ωB97X-D3(BJ) predicts that gaseous MnCp(CO)(PH3) (name: carbonyl(cyclopentadienyl)(phosphine)manganese) (remark: a ground state's spin is unsure) has a shortest central atom–ligand distance d(Mn–C) of 1.790 Å, a longest Mn–C distance from the central atom to a ligand of 2.202 Å, a R_Mn–P of 2.265 Å, a C–Mn–Cp(centroid) of 128 degrees, a ∠C–Mn–P of 98 degrees and an angle subtended at Mn by the cyclopentadienyl ring centre and the P atom of 135 degrees.